Simulation summary

Task: estimate the WC result for a BaMg₂S₃(010) slab (Immm, No. 71) (7.7 Å thick) (remark: doubtful: it includes the strain energy of another functional's geometry).
Answer: surface energy 0.58 J/m²

Q: What does EAM (force field) give for a Pd₄Au₂Cu₅(100) slab (C2/m, No. 12) (6.4 Å thick)?
A: The surface energy is 1.69 J/m².